Simulation summary

formula & symmetry & case & theory & remark & sum of effective formation and migration energies for Al interstitial diffusion along b at 300 °C [eV] \\
\hline
HfAl & Cmcm & 0.2 atomic percent excess aluminum & r2SCAN + dilute-defect thermodynamics & this method missed its lab check on diffusion in compounds & 4.23 \\